[transition-state theory on rev-vdW-DF2//r2SCAN+rVV10] a-SiO2 (4.1 OH/nm²), (1-ethyl-1,4-cyclohexadiene)(ethylbenzene)ruthenium adsorbed on a full inhibitor layer of butylphosphonic acid (bound by BuPO3H2 + OH* → PC4H10O3* + H2O; 3.4 per nm²), less one molecule per cell,, 1.45 nm² cell, gas at 10 Pa (remark: not checked against measurements; one patch of a glass that a learned potential made; the slab has a lower form; with estimated vibrations): log10 θ_eq of the intact molecule at 250 °C, neglecting reactions = -7.5
[B3LYP-D4/C-PCM] first TS of Si-N bond scission by the HF2⁻ ion in aqueous solution (Si(NH2)(OH)2-NH2 cluster model of silicon nitride), 3 further explicit waters, etchant at 1 mol/L, associative path; at this point: Si-F forms: Si-N bond distance (bond to the leaving group) = 1.701 angstrom, magnitude of the imaginary wavenumber = 128 cm-1, silicon–fluorine separation along the forming bond = 2.429 angstrom, bond angle between the attacking and departing groups = 79 deg
[PBE0-D3(BJ)//ωB97X-D3(BJ)] dissociative ionization of gaseous NbOBr2 into NbOBr + Br⁺ + 2 e⁻ by electron impact (remark: not checked against measurements): thermochemical threshold at 0 K = 15.88 eV
[r2SCAN on r2SCAN+rVV10 geometries] TiN(111) slab capped by a complete O plane in place of the next N plane, with one O–H bond per three capping O atoms, Cl atom (bonded to Al; accepting an H bond from O; one of 3 alike) of intact adsorbed AlCl3, coverage 1.08 per nm² (remark: an idealized termination): initial-state Bader charge of Cl (no core hole) = -0.77 e, Cl Bader charge (core-hole state, incl. hole charge) = 0.00 e, screening electrons gained by the adsorbate with the core hole (Bader count, which overstates charge transfer) = 0.24
[optB88-vdW//r2SCAN+rVV10] 4H-SiC(0001) with 1 ML of OH (one atop each surface Si), reaction O-H* + HfCl4 → O-HfCl3* + HCl, 0.98 nm² cell (remark: not checked against measurements; on the hexagonally stacked one of this polytype's two terraces): energy change of reaction from isolated reactants to adsorbed products = -1.44 eV, energy of the separated products relative to the separated reactants = -1.02 eV, byproduct desorption energy, E_des = 0.42 eV
[PBEsol ΔSCF on r2SCAN+rVV10 geometries] clean α-Al2O3(0001) surface, Zn atom (in CH3Zn; bonded to C, and to 2 O of the surface) of reacted ZnMe2 (split into CH3Zn (on O) and CH3 (on Al)), coverage 0.73 per nm² (remark: its lab check passed, but had no case like this; its calibration, in a metal, may not carry over; other products may be lower): Zn 2p3/2 core ionization energy (relative to the vacuum level of the surface with no adsorbate, calibrated using one experimental peak) = 1026.41 eV
[B2GP-PLYP-D3(BJ)//ωB97X-D3(BJ)] cleavage of the TaCl4–NC4H8 bond in gas-phase TaCl4(NC4H8), ligand: pyrrolidino (remark: not checked against measurements): BDE(0 K) = 3.61 eV
[r2SCAN+rVV10] bare m-HfO2(001) surface, surface Hf atom (bonded to 6 O and H; 1.0 Å below the adsorbate-free surface's top heavy atom) beside reacted SiH4 (split into SiH3 (on Hf and O) and H (on Hf)), coverage 0.95 per nm² (remark: the surface is metastable, as it has a lower form; other products may be lower): shortest Hf–O bond length = 2.01 angstrom, distance from Hf to its farthest bonded O neighbor = 2.65 angstrom, Hf-H bond distance = 2.14 angstrom
[r2SCAN] amorphous indium gallium zinc oxide with an atomic ratio of In:Ga:Zn = 4:1:1, O atom (neighbours Ga at 1.85 Å (which has 5 O), In at 2.03 Å (4 O), In at 2.14 Å (6 O)), defect-free, quenched sample 2 (remark: not checked against measurements; a learned potential made the glass): initial-state chemical shift of the O 1s binding energy from its mean in the defect-free film = -0.02 eV
[scalar-relativistic Hartree-Fock] isolated neutral V–Ga atom pair, lowest electronic state found, relative to the separate atoms (remark: not checked against measurements): pair potential V(r) at r = 1.2 Å = 43.51 eV, pair potential V(r) at r = 1.3 Å = 29.54 eV, pair potential V(r) at r = 1.4 Å = 20.20 eV, pair potential V(r) at r = 1.5 Å = 13.87 eV, pair potential V(r) at r = 1.6 Å = 9.596 eV, pair potential V(r) at r = 1.8 Å = 4.575 eV
[ωB97X-D3(BJ)] gaseous In(CH3O)F2: total dipole moment = 2.43 D
[PBE0-D3(BJ)//ωB97X-D3(BJ)] the gas-phase dissociative ionization e⁻ + AlF3(thf) → AlF2(thf) + F⁺ + 2 e⁻, thf: tetrahydrofuran (remark: not checked against measurements): thermochemical threshold at 0 K = 24.34 eV